[HSE06] SnCa₂O₄ [#227]: magnetic moment = 0.00 μB/atom